Calculated properties

gas-phase reaction Al(iPr-amd)(C2H5)2 → Al(CH3CH(CH3)NC(CH3)NCHCH3)(C2H5)2 + CH3, iPr-amd: N,N'-diisopropylacetamidinate by a collision-limit estimate on PBE0-D3(BJ) with Lindemann falloff (remark: not checked against measurements) -> log10 of an upper bound on the rate constant in s⁻¹ (300 °C, in 100 Pa of N2) -8.3
gas-phase reaction Al(Me-amd)(CH3)2 → Al(CH3)3 + CH3NCNCH3, Me-amd: N,N'-dimethylacetamidinate by transition-state theory on ωB97M-V//PBE0-D3(BJ) with Lindemann falloff (remark: this method missed its lab check on main-group rates; the saddle lies below the separated products; a bond opens before this saddle, over an unknown barrier) -> log10 of an upper bound on the rate constant in s⁻¹ (300 °C, in 100 Pa of N2) -9.5
gas-phase reaction MoF5 → MoF4 + F by a collision-limit estimate on CCSD(T)//PBE0-D3(BJ) with Lindemann falloff (remark: not checked against measurements) -> log10 of an upper bound on the rate constant in s⁻¹ (300 °C, in 100 Pa of N2) -17.9
the gas-phase reaction MoCl5 → MoCl4 + Cl by a collision-limit estimate on CCSD(T)//PBE0-D3(BJ) with Lindemann falloff (remark: not checked against measurements) -> log10 of an upper bound on the rate constant in s⁻¹ (300 °C, in 100 Pa of N2) -0.3
gas-phase reaction Al(iPr-amd)Cl2 → Al(CH3)Cl2 + CH3CH(CH3)NCNCH(CH3)CH3, iPr-amd: N,N'-diisopropylacetamidinate by transition-state theory on PBE0-D3(BJ) with Lindemann falloff (remark: the same calculation in ωB97M-V missed its lab check on main-group rates; the saddle lies below the separated products; a bond opens before this saddle, over an unknown barrier) -> log10 of an upper bound on the rate constant in s⁻¹ (300 °C, in 100 Pa of N2) -9.2
gas-phase reaction Al(CH3CH(CH3)O)I2 → Al(CH3CH(CH3)O)I + I by a collision-limit estimate on CCSD(T)//PBE0-D3(BJ) with Lindemann falloff (remark: not checked against measurements) -> log10 of an upper bound on the rate constant in s⁻¹ (300 °C, in 100 Pa of N2) -13.7
gas-phase reaction CHCOH → CHCO + H by a collision-limit estimate on CCSD(T)//PBE0-D3(BJ) with Lindemann falloff (remark: not checked against measurements) -> log10 of an upper bound on the rate constant in s⁻¹ (300 °C, in 100 Pa of N2) -14.0
gas-phase reaction Ir(hfac)(CO)2 → Ir(CF3)(CO)2 + CF3C(O)CHCO, hfac: hexafluoroacetylacetonate by transition-state theory on PBE0-D3(BJ) with Lindemann falloff (remark: the same calculation in ωB97M-V missed its lab check on main-group rates; the saddle lies below the separated products; a bond opens before this saddle, over an unknown barrier) -> log10 of an upper bound on the rate constant in s⁻¹ (300 °C, in 100 Pa of N2) -9.9
the gas-phase reaction WOBr2 → WBr2 + O by a collision-limit estimate on ωB97M-V//PBE0-D3(BJ) with Lindemann falloff (remark: not checked against measurements; a ground state's spin is unsure) -> log10 of an upper bound on the rate constant in s⁻¹ (300 °C, in 100 Pa of N2) -50.8
gas-phase reaction Al(CH3CH(CH2)CH3)Cl2 → Al(CH3CH(CH2)CH3)Cl + Cl by a collision-limit estimate on ωB97M(2)//PBE0-D3(BJ) with Lindemann falloff (remark: not checked against measurements) -> log10 of an upper bound on the rate constant in s⁻¹ (300 °C, in 100 Pa of N2) -28.6
gas-phase reaction Al(N(CH3)2)I2 → AlI2 + N(CH3)2 by a collision-limit estimate on ωB97M-V//PBE0-D3(BJ) with Lindemann falloff (remark: not checked against measurements) -> log10 of an upper bound on the rate constant in s⁻¹ (300 °C, in 100 Pa of N2) -14.6
gas-phase reaction CH3CH2CH3 → CH3CHCH3 + H by a collision-limit estimate on CCSD(T)//PBE0-D3(BJ) with Lindemann falloff (remark: not checked against measurements) -> log10 of an upper bound on the rate constant in s⁻¹ (300 °C, in 100 Pa of N2) -19.9
the gas-phase reaction Co(tmeda)Cl2 → CoCl2 + tmeda, tmeda: tetramethylethylenediamine by a collision-limit estimate on r2SCAN-D4//PBE0-D3(BJ) with Lindemann falloff (remark: not checked against measurements) -> log10 of an upper bound on the rate constant in s⁻¹ (300 °C, in 100 Pa of N2) -0.4
gas-phase reaction CH3C(CH2)NH2 → CH3C(CH2)NH + H by a collision-limit estimate on CCSD(T)//PBE0-D3(BJ) with Lindemann falloff (remark: not checked against measurements) -> log10 of an upper bound on the rate constant in s⁻¹ (300 °C, in 100 Pa of N2) -17.3
gas-phase reaction Ir(EtCp)(chd) → Ir(cyclo[C(CH2)CHCHCHCH])(chd) + CH3, chd: 1,3-cyclohexadiene by a collision-limit estimate on ωB97M-V//PBE0-D3(BJ) with Lindemann falloff (remark: not checked against measurements) -> log10 of an upper bound on the rate constant in s⁻¹ (300 °C, in 100 Pa of N2) -12.1
gas-phase reaction CO → C + O by a collision-limit estimate on CCSD(T)//PBE0-D3(BJ) with Lindemann falloff (remark: not checked against measurements) -> log10 of an upper bound on the rate constant in s⁻¹ (300 °C, in 100 Pa of N2) -89.2